When a neutral Ni vacancy (site 1 of 2) in PtNi6Ge [P-6m2] (24-atom cell, from the pure elements) is calculated with PBEsol, the energy of formation is 1.26 eV.

We ran PBEsol on a substitutional Ag impurity at the Pt site in Cs₂PtH₄ [No. 136] (1 of 4 replaced) and found that its cell spin magnetic moment is 1 μB and its maximum local spin moment is 0.172 μB.

When the (112̄0) face of FeCo₃Pd₂ [No. 156] (slab thickness = 7.8 Å) is calculated with r2SCAN, the mean density of states in a window of roughly ±0.2 eV centred on E_F is 0.665 states/eV per atom, the spin polarisation of the electronic states near the Fermi level is -51.86 % and the maximum local spin moment is 3.218 μB.

When a neutral vacant La site (14-fold site) in La₆CoTe₂ [No. 157] (27 atoms/cell) is calculated with vdW-DF3-opt2, the mean density of states in a window of roughly ±0.4 eV centred on E_F is 1.012 states/eV per atom.